Computed values

AlB3N3P (No. 25); MACE-MPA-0+D3(BJ) (machine-learned potential); formation energy from the elements: -0.57 eV per atom